K2TeOF4 (Cmcm) by r²SCAN → CBM effective mass 1.60 m0
CuMgAlAs2 (Pmmm) by LDA → E_form 0.0 eV per atom